When infinite-layer FeCaO2 [P4/mmm] is calculated with GGA-PBE, the calculated density is 4.46 g/cm³, the E_compound − E_competing phases is 61 meV/atom, the cohesive energy per atom is 5.25 eV atom⁻¹ and the total density of states (TDOS) at EF is 0.49 per eV per atom.
When HfMoO7Te [P-1] is calculated with r2SCAN+D4, the calculated density is 5.08 g/cm³ and the E_compound − E_competing phases is 19 meV/atom.